Calculated properties

Q: What does PBEsol on HSE06 geometries give for a vacant Al site (VAl) in α-alumina (space group R$\bar{3}$c, rhombohedral) (charge -2, spin 1/2, about C1 symmetry, nucleus: Al with 6 O at 1.86 to 1.94 Å, 1.89 Å from the atom with the most spin)?
A: The e²qQ/h of ²⁷Al is -2.79 MHz and the Voronoi atomic spin population ρ is -0.003 electrons.

Task: estimate the PBEsol on HSE06 geometries result for a pair made of a vacant N site and C incorporated on the N sublattice (VN–CN) in aluminum nitride (charge -1, spin 1/2, about Cs symmetry, nucleus: Al with 3 N at 1.89 to 1.91 Å, 3.07 Å from the atom with the most spin).
Answer: e²qQ/h of ²⁷Al 5.70 MHz and Voronoi atomic spin population ρ 0.152 electrons